{"compound": "orthorhombic Sb2Se3", "space_group": "Pnma", "system": "Au on Sb's site, on the 4c site with 6 Se neighbours at a mean 2.95 Å", "method": "HSE06", "remark": "spin-orbit coupling matters here, and is left out; less sure for a partly filled d or f shell; a charge may not be stable", "transition level above valence band (+4/0) [eV]": 0.23, "transition level below conduction band (+4/0) [eV]": 1.21, "transition level above valence band (0/-1) [eV]": 0.62, "transition level below conduction band (0/-1) [eV]": 0.82, "transition level above valence band (-1/-2) [eV]": 0.71, "transition level below conduction band (-1/-2) [eV]": 0.74}
{"compound": "rhombohedral YOF", "space_group": "R-3m", "system": "interstitial Cr", "method": "r2SCAN with HSE06 band edges", "remark": "a lower state may be missing; less sure for a partly filled d or f shell; the carriers may be the host's own; a charge may not be stable; the host's gap may be too narrow", "transition level above valence band (0/-1) [eV]": 6.16, "transition level below conduction band (0/-1) [eV]": 0.48, "transition level above valence band (-1/-2) [eV]": 6.27, "transition level below conduction band (-1/-2) [eV]": 0.37}